{"formula": "Hg2Cd2SeTe3", "sg": "R3m", "xc": "HSE06", "calculated band gap Eg [eV]": 0.22}